Computed values

ordered In0.5Al0.5Sb [P3m1] (-1.5% equibiaxial strain in (0001), other strain components zero) was studied in GGA-PBEsol, where its average electron effective mass equals 0.05 m_0.
A 2D sheet of ordered SnS1.5Se0.5 was studied in GGA-PBEsol, where its average electron effective mass equals 0.35 m_0.
Within GGA-PBE, TiCaS3 [P4mm] (remark: doubtful: the gap is so narrow that the bands may be inverted) is found to have an average electron effective mass of 0.34 m_0.
SiGeP2O [P21] (+1.5% biaxial strain in the (010) plane) was studied in r²SCAN, where its average electron effective mass equals 0.46 m_0.
Within RPBE, ordered Hf0.75Zr0.25O2 [P-4m2] ((001) plane strained biaxially by +2.4%) is found to have an average electron effective mass of 1.00 m_0.
Within GGA-PBE, ZnSiO3 [R32] (+3.6% uniaxial strain along [0001], other dimensions held) is found to have an average electron effective mass of 0.29 m_0.
NbLaPb2O6 [Pmm2] (-3% strain along [001], no Poisson relaxation) was studied in GGA-PBE, where its average electron effective mass equals 0.41 m_0.
Within GGA-PBE, Sn2HfGeO8 [Pm] is found to have an average electron effective mass of 0.33 m_0.
Within GGA-PBEsol, Al2YLaO6 [Imm2] is found to have an average electron effective mass of 0.77 m_0.
Ga6P5As [Cm] was studied in optB88-vdW, where its average electron effective mass equals 0.08 m_0.
Sn3Sr2BaO9 [P4/mmm] was studied in r²SCAN, where its average electron effective mass equals 0.22 m_0.
LiNbO2 [P63/mmc] (at 3 GPa) was studied in r²SCAN, where its average electron effective mass equals 1.63 m_0.
Within GFN1-xTB (tight binding), GeSi2N4 [P2_1/m] ((001) plane strained biaxially by -1.6%) is found to have an average electron effective mass of 0.92 m_0.
Al2SeS [R3m] (+2.4% biaxial strain in the (0001) plane, other dimensions held) was studied in PBE+D4, where its average electron effective mass equals 0.48 m_0.
ordered Hg0.5Mg0.5S [P3m1] was studied in PBE+D3(BJ), where its average electron effective mass equals 0.12 m_0.
ordered Ge0.5Si0.5O2 [P-6m2] was studied in GGA-PBE, where its average electron effective mass equals 0.51 m_0.
SnZrHfSiO8 [Pmmm] was studied in mBJ, where its average electron effective mass equals 0.67 m_0.
SrCsBr3 [Pnma] was studied in GGA-PBEsol, where its average electron effective mass equals 0.33 m_0.
PbCdSSe [R3m] (at 1 GPa) was studied in r2SCAN+D3(BJ), where its average electron effective mass equals 0.22 m_0.
Within GGA-PBE, Hf2ZrTiO8 [P-42m] (-1.5% biaxial strain in the (001) plane) is found to have an average electron effective mass of 2.16 m_0.
Within GGA-PBE, ordered Si0.5Sn0.5 [R3m] is found to have an average electron effective mass of 0.12 m_0.
InLiH2F2 [R3m] was studied in RPBE, where its average electron effective mass equals 0.54 m_0.
Within SCAN, AlAgSSe [Cc] is found to have an average electron effective mass of 0.19 m_0.
BiLiSe2 [P4mm] was studied in GGA-PBE (remark: doubtful), where its average electron effective mass equals 0.14 m_0.
AlLa5O9 [P3m1] was studied in rSCAN, where its average electron effective mass equals 0.91 m_0.
Within DFT-LDA, Sn2ZrTiO6 [P4mm] (remark: doubtful) is found to have an average electron effective mass of 0.87 m_0.
ordered Al0.75In0.25P [P-43m] was studied in GLLB-SC, where its average electron effective mass equals 0.37 m_0.
Al3In2BN6 [P3m1] was studied in GGA-PBE (remark: doubtful: the gap is so narrow that the bands may be inverted), where its average electron effective mass equals 0.19 m_0.
TaScSr2O6 [Pmm2] was studied in GGA-PBE (remark: doubtful), where its average electron effective mass equals 0.55 m_0.
Within GGA-PBE, Zn2SiO4 [I-42d] (+2.4% uniaxial strain along [001]) is found to have an average electron effective mass of 0.32 m_0.
Within GGA-PBE, Sc2GaN3 [Cm] (on the lattice of In2GaN3) is found to have an average electron effective mass of 0.39 m_0.
Within GGA-PBE, Te2V2O9 [Fdd2] is found to have an average electron effective mass of 8.68 m_0.